{"compound": "monoclinic ZrO2", "space_group": "P21/c", "system": "C on O's site next to Cl on O's site, in its lowest form at each charge", "method": "hybrid DFT (HSE06)", "remark": "its two charges lie on unlike sites or axes; not checked against measurements", "trap level Et − Ev (3+/1−) [eV]": 2.89, "d(ET − EV)/dp, +3/-1 level [meV/GPa]": 14, "d[EC − ε(+3/-1)]/dP [meV/GPa]": -17}
{"compound": "substitutional As on the Se site in freestanding 1T-HfSe2 monolayer", "method": "r2SCAN+rVV10", "remark": "depends on the cell's size; the carrier is lower when delocalised; such values missed their lab check", "trap level Et − Ev (2+/1+) [eV]": -0.45, "trap depth Ec − Et (2+/1+) [eV]": 1.40, "vacuum-aligned ε(+2/+1) [eV]": -6.35}
{"compound": "Al_ad on the Se-terminated surface of free-standing monolayer WSSe (Janus 2H)", "method": "dielectric-dependent range-separated hybrid r2SCAN", "remark": "a charge is only barely stable; such values missed their lab check", "trap level Et − Ev (0/1−) [eV]": 2.68, "trap depth Ec − Et (0/1−) [eV]": 0.08, "vacuum-aligned ε(0/-1) [eV]": -3.43}
{"compound": "c-In2O3", "system": "substitutional selenium on the oxygen site (SeO), net spin 0 μB at charge +2 and 1 μB at charge +1", "method": "DFT (r2SCAN)", "remark": "one charge is never the lowest (negative U); this method missed its lab check", "trap level Et − Ev (2+/1+) [eV]": 1.10, "trap depth Ec − Et (2+/1+) [eV]": 0.57}
{"compound": "corundum (Al2O3)", "system": "substitutional arsenic on the aluminum site (AsAl), net spin 1 μB at charge -1 and 0 μB at charge -2", "method": "DD-r2SCAN", "trap level Et − Ev (1−/2−) [eV]": 7.46, "trap depth Ec − Et (1−/2−) [eV]": 2.69}
{"compound": "rock-salt PbSe", "space_group": "Fm-3m", "system": "interstitial Ru", "method": "r2SCAN+rVV10 with HSE06 band edges", "remark": "a lower state may be missing; spin-orbit coupling matters here, and is left out; less sure for a partly filled d or f shell; a charge may not be stable; this method missed its lab check", "trap level Et − Ev (3+/2+) [eV]": 0.08, "trap depth Ec − Et (3+/2+) [eV]": 0.64, "trap level Et − Ev (2+/1+) [eV]": 0.20, "trap depth Ec − Et (2+/1+) [eV]": 0.52}
{"compound": "cubic BAs", "system": "carbon–beryllium defect pair (CAs–BeB), in its lowest form at each charge", "method": "DD-r2SCAN", "remark": "not checked against measurements", "trap level Et − Ev (0/1−) [eV]": 0.13, "d(ET − EV)/dp, 0/-1 level [meV/GPa]": -4, "d[EC − ε(0/-1)]/dP [meV/GPa]": -2}
{"compound": "HfSiO4", "space_group": "I41/amd", "system": "vanadium (V, which isn't a vacancy) on Hf's site", "method": "hybrid DFT (HSE06)", "remark": "less sure for a partly filled d or f shell; the host's gap may be too narrow; this method missed its lab check", "trap level Et − Ev (1+/0) [eV]": 1.13, "trap depth Ec − Et (1+/0) [eV]": 6.12, "trap level Et − Ev (0/1−) [eV]": 2.54, "trap depth Ec − Et (0/1−) [eV]": 4.70, "trap level Et − Ev (1−/2−) [eV]": 5.16, "trap depth Ec − Et (1−/2−) [eV]": 2.08}